r2SCAN+rVV10 predicts that RbCoGe2O6 (R3) has a B_0 of 80 GPa.